First-principles data

CH₃ adsorbed on the mixed aluminum/rhodium-terminated (110) face of RhAl already covered with 5.9 chlorine atoms per square nanometer, simulation cell of 1.01 nm² in the surface plane by rev-vdW-DF2 → nearest-neighbour C_ads–Rh_surf distance 2.19 angstrom, C–H bond length in the adsorbate 1.10 angstrom